Calculated properties

With r2SCAN, we obtain for Ti₂Zn₅Sn (space group Pbam, #55) a modulus of rigidity of 66.8 GPa, a Young's modulus of elasticity of 167 GPa, a Poisson's coefficient ν of 0.25, a D_calc of 7.22 g/cm^3, a bulk modulus of elasticity of 110 GPa and a universal anisotropy factor AU of 0.13. Calculations on Rb₃IrH₆ (space group Fm3̄m, #225) with r2SCAN yield a modulus of rigidity of 15.8 GPa, a Young's modulus of elasticity of 39.6 GPa, a Poisson's coefficient ν of 0.25, a D_calc of 4.62 g/cm^3, a bulk modulus of elasticity of 26.6 GPa and a universal anisotropy factor AU of 0.23. Calculations on ZrTi₆Sn₄ (space group R3̄m, #166) with r2SCAN yield a modulus of rigidity of 48.5 GPa, a Young's modulus of elasticity of 127 GPa, a Poisson's coefficient ν of 0.31, a D_calc of 6.61 g/cm^3, a bulk modulus of elasticity of 107 GPa and a universal anisotropy factor AU of 1.7. With r2SCAN, we obtain for Sc₃Mg₂Cu (space group P4/mmm, #123) a modulus of rigidity of 30.7 GPa, a Young's modulus of elasticity of 78.5 GPa, a Poisson's coefficient ν of 0.28, a D_calc of 3.20 g/cm^3, a bulk modulus of elasticity of 57.7 GPa and a universal anisotropy factor AU of 2.9. With r2SCAN, we obtain for Zr₄AuSnC₂ (space group P6̄m2, #187) a modulus of rigidity of 59.1 GPa, a Young's modulus of elasticity of 156 GPa, a Poisson's coefficient ν of 0.32, a D_calc of 8.33 g/cm^3, a bulk modulus of elasticity of 145 GPa and a universal anisotropy factor AU of 0.39. Calculations on AuCrGeSe3 (space group Cmcm) with r2SCAN yield a modulus of rigidity of 31.4 GPa, a Young's modulus of elasticity of 79.5 GPa, a Poisson's coefficient ν of 0.27, a D_calc of 7.17 g/cm^3, a bulk modulus of elasticity of 51.8 GPa and a universal anisotropy factor AU of 1.1. Calculations on Ga₂AlAsSe₃ (space group Cm, #8) with r²SCAN+rVV10 yield a modulus of rigidity of 29.0 GPa, a Young's modulus of elasticity of 72.1 GPa, a Poisson's coefficient ν of 0.24, a D_calc of 4.71 g/cm^3, a bulk modulus of elasticity of 46.4 GPa and a universal anisotropy factor AU of 0.89. With r2SCAN, we obtain for ThTi₂O₆ (space group C2/m, #12) a modulus of rigidity of 69.2 GPa, a Young's modulus of elasticity of 182 GPa, a Poisson's coefficient ν of 0.31, a D_calc of 6.06 g/cm^3, a bulk modulus of elasticity of 161 GPa and a universal anisotropy factor AU of 1.0. As measured, it has a density of 6.08 g/cm³ (synthetic, solid-state reaction at 1610 C, X-ray diffraction). Calculations on Tl₂Fe₃S₄ (space group Ibam, #72) with r2SCAN yield a modulus of rigidity of 17.7 GPa, a Young's modulus of elasticity of 46.6 GPa, a Poisson's coefficient ν of 0.31, a D_calc of 6.02 g/cm^3, a bulk modulus of elasticity of 41.8 GPa and a universal anisotropy factor AU of 0.12. When Tl2Fe3S4 (Ibam) is measured, the density is 6.15 g/cm³ (Cs2Mn3S4 type, X-ray density, X-ray diffraction). Calculations on FeVCl6 (space group C2/c) with r²SCAN+U+rVV10 yield a modulus of rigidity of 11.1 GPa, a Young's modulus of elasticity of 28.0 GPa, a Poisson's coefficient ν of 0.26, a D_calc of 2.87 g/cm^3, a bulk modulus of elasticity of 17.3 GPa and a universal anisotropy factor AU of 2.2. Calculations on Ta₉Nb₂ (space group C2/m, #12) with r2SCAN yield a modulus of rigidity of 60.6 GPa, a Young's modulus of elasticity of 165 GPa, a Poisson's coefficient ν of 0.36, a D_calc of 15.2 g/cm^3, a bulk modulus of elasticity of 197 GPa and a universal anisotropy factor AU of 0.03. Calculations on Gd₂Tl (space group P6₃/mmc, #194) with r2SCAN yield a modulus of rigidity of 26.6 GPa, a Young's modulus of elasticity of 68.6 GPa, a Poisson's coefficient ν of 0.29, a D_calc of 9.89 g/cm^3, a bulk modulus of elasticity of 53.5 GPa and a universal anisotropy factor AU of 0.34. With r²SCAN+U, we obtain for Ni₂FeSbO₆ (space group R3, #146) a modulus of rigidity of 92.9 GPa, a Young's modulus of elasticity of 241 GPa, a Poisson's coefficient ν of 0.30, a D_calc of 6.20 g/cm^3, a bulk modulus of elasticity of 198 GPa and a universal anisotropy factor AU of 0.02. With r2SCAN, we obtain for Sr₂Pd₃AgSb₄ (space group P4̄m2, #115) a modulus of rigidity of 22.4 GPa, a Young's modulus of elasticity of 61.3 GPa, a Poisson's coefficient ν of 0.37, a D_calc of 7.53 g/cm^3, a bulk modulus of elasticity of 76.4 GPa and a universal anisotropy factor AU of 0.06. With r2SCAN, we obtain for Sr2PtZn (space group Amm2) a modulus of rigidity of 19.3 GPa, a Young's modulus of elasticity of 49.5 GPa, a Poisson's coefficient ν of 0.28, a D_calc of 6.33 g/cm^3, a bulk modulus of elasticity of 37.5 GPa and a universal anisotropy factor AU of 0.20. With r2SCAN, we obtain for FePd₄Au (space group Pmmm, #47) a modulus of rigidity of 41.7 GPa, a Young's modulus of elasticity of 116 GPa, a Poisson's coefficient ν of 0.39, a D_calc of 12.5 g/cm^3, a bulk modulus of elasticity of 177 GPa and a universal anisotropy factor AU of 2.6. With r²SCAN+rVV10, we obtain for Zn2In2Se5 (space group R3m) a modulus of rigidity of 19.9 GPa, a Young's modulus of elasticity of 52.9 GPa, a Poisson's coefficient ν of 0.33, a D_calc of 5.55 g/cm^3, a bulk modulus of elasticity of 51.9 GPa and a universal anisotropy factor AU of 0.71. Calculations on K₂AgAs (space group Cmcm, #63) with r²SCAN+rVV10 yield a modulus of rigidity of 13.0 GPa, a Young's modulus of elasticity of 33.3 GPa, a Poisson's coefficient ν of 0.28, a D_calc of 3.74 g/cm^3, a bulk modulus of elasticity of 25.0 GPa and a universal anisotropy factor AU of 1.3. Calculations on Y₃Pd₂Pt (space group P2₁/m, #11) with r2SCAN yield a modulus of rigidity of 31.2 GPa, a Young's modulus of elasticity of 84.5 GPa, a Poisson's coefficient ν of 0.35, a D_calc of 8.42 g/cm^3, a bulk modulus of elasticity of 95.3 GPa and a universal anisotropy factor AU of 0.43. With r2SCAN, we obtain for Y₂AgAu₃Al₄ (space group P4̄m2, #115) a modulus of rigidity of 40.0 GPa, a Young's modulus of elasticity of 107 GPa, a Poisson's coefficient ν of 0.34, a D_calc of 8.39 g/cm^3, a bulk modulus of elasticity of 108 GPa and a universal anisotropy factor AU of 0.22. With r2SCAN, we obtain for Ti₆CO₂N₃ (space group C2/m, #12) a modulus of rigidity of 161 GPa, a Young's modulus of elasticity of 400 GPa, a Poisson's coefficient ν of 0.24, a D_calc of 5.32 g/cm^3, a bulk modulus of elasticity of 260 GPa and a universal anisotropy factor AU of 0.12. Calculations on Ni₂MnV₃(PO₄)₆ (space group P1, #1) with r²SCAN+U yield a modulus of rigidity of 53.4 GPa, a Young's modulus of elasticity of 143 GPa, a Poisson's coefficient ν of 0.34, a D_calc of 3.50 g/cm^3, a bulk modulus of elasticity of 145 GPa and a universal anisotropy factor AU of 0.71. With r2SCAN, we obtain for MgPt₆Cu (space group Fm3̄m, #225) a modulus of rigidity of 77.9 GPa, a Young's modulus of elasticity of 209 GPa, a Poisson's coefficient ν of 0.34, a D_calc of 17.6 g/cm^3, a bulk modulus of elasticity of 224 GPa and a universal anisotropy factor AU of 0.38. With r2SCAN, we obtain for Nd₄Cu₂O₇ (space group C2/m, #12) a modulus of rigidity of 50.2 GPa, a Young's modulus of elasticity of 133 GPa, a Poisson's coefficient ν of 0.32, a D_calc of 7.04 g/cm^3, a bulk modulus of elasticity of 123 GPa and a universal anisotropy factor AU of 0.99. Calculations on La2Rh4ZnSi3 (space group P-4m2) with r2SCAN yield a modulus of rigidity of 41.3 GPa, a Young's modulus of elasticity of 113 GPa, a Poisson's coefficient ν of 0.37, a D_calc of 7.87 g/cm^3, a bulk modulus of elasticity of 146 GPa and a universal anisotropy factor AU of 0.44. Calculations on L12 Ni₃Pd (space group Pm3̄m, #221) with r2SCAN yield a modulus of rigidity of 88.2 GPa, a Young's modulus of elasticity of 231 GPa, a Poisson's coefficient ν of 0.31, a D_calc of 9.99 g/cm^3, a bulk modulus of elasticity of 206 GPa and a universal anisotropy factor AU of 0.46. With r2SCAN, we obtain for ErO(OH) (space group P2₁/m, #11) a modulus of rigidity of 66.3 GPa, a Young's modulus of elasticity of 169 GPa, a Poisson's coefficient ν of 0.28, a D_calc of 7.85 g/cm^3, a bulk modulus of elasticity of 126 GPa and a universal anisotropy factor AU of 0.39. Calculations on Ca₄Pd₃ (space group R3̄m, #166) with r2SCAN yield a modulus of rigidity of 20.4 GPa, a Young's modulus of elasticity of 53.3 GPa, a Poisson's coefficient ν of 0.31, a D_calc of 4.61 g/cm^3, a bulk modulus of elasticity of 45.8 GPa and a universal anisotropy factor AU of 0.55. Calculations on UAsTe (space group P4/nmm, #129) with r²SCAN+rVV10 yield a modulus of rigidity of 42.7 GPa, a Young's modulus of elasticity of 107 GPa, a Poisson's coefficient ν of 0.26, a D_calc of 9.46 g/cm^3, a bulk modulus of elasticity of 73.6 GPa and a universal anisotropy factor AU of 0.41. Measurements on UAsTe (UGeTe type, I4/mmm) find a density of 9.836 g/cm³ (X-ray diffraction). Calculations on SrMgSb2 (space group Pnma) with r²SCAN+rVV10 yield a modulus of rigidity of 27.9 GPa, a Young's modulus of elasticity of 67.3 GPa, a Poisson's coefficient ν of 0.20, a D_calc of 4.95 g/cm^3, a bulk modulus of elasticity of 37.3 GPa and a universal anisotropy factor AU of 0.14. With r²SCAN+U, we obtain for Ba2Co2ClF7 (space group P21/m) a modulus of rigidity of 28.2 GPa, a Young's modulus of elasticity of 73.8 GPa, a Poisson's coefficient ν of 0.31, a D_calc of 4.89 g/cm^3, a bulk modulus of elasticity of 63.2 GPa and a universal anisotropy factor AU of 0.45. Calculations on ScTi₂Fe₃ (space group P4/mmm, #123) with r2SCAN yield a modulus of rigidity of 35.7 GPa, a Young's modulus of elasticity of 94.5 GPa, a Poisson's coefficient ν of 0.32, a D_calc of 5.80 g/cm^3, a bulk modulus of elasticity of 89.2 GPa and a universal anisotropy factor AU of 0.13.